Compound & Symmetry & Theory & Result \\
\hline
K$_3$LiPu$_2$O$_6$ & C2/m, no. 12 & r2SCAN shifted to the HSE06 gap & n(0) 1.91; optical dielectric constant 3.65; 589 nm refractive index 1.98; Δn (long-wavelength limit) 0.210; birefringence (λ = 589 nm) 0.292; constringence 12 \\
AcNiOsO$_6$ & P312, no. 149 & r2SCAN+U shifted to the HSE06 gap & n(0) 2.65; optical dielectric constant 7.02; 589 nm refractive index 2.81; Δn (long-wavelength limit) 0.237; birefringence (λ = 589 nm) 0.206; direct absorption onset at α = 1 μm⁻¹ 1.42 eV \\